Task: estimate the r²SCAN result for V2W in No. 164.
Answer: density of states at the Fermi energy 1.12 per eV per atom